Simulation summary

lutetium nickelate [P2_1/c, no. 14] | r2SCAN+U | modulus of rigidity: 92 GPa | elastic modulus: 239 GPa
InSbS [C2/m, no. 12] | r2SCAN+rVV10 | D_calc: 5.05 g/cm^3 | signed distance to the hull of all other phases (positive above): 57 meV atom⁻¹ | cohesive energy per atom: 3.27 eV atom⁻¹